r²SCAN gives the C-decorated Σ5 (310)[001] symmetric tilt grain boundary in bcc Mo (interstitial segregant, 3.19 atoms/nm² of boundary) (remark: the solute changed the boundary's structure) a smallest distance between an carbon atom and any molybdenum atom of 2.22 Å, a Bader charge of the C solute of -1.52 e and a solute-induced expansion normal to the boundary (relative to the clean boundary) of 0.09 Å.